DFT results

r2SCAN gives Sn on Ga's site near the interface of amorphous Al2O3 on amorphous InGa3Zn2O8 (2.2 Å into the amorphous InGa3Zn2O8 from interface 1, at a site bonded to 4 O) (remark: one site in one model; shallow levels aren't counted) a stable charge state q for any E_F in the a-InGa3Zn2O8 gap of 1 e.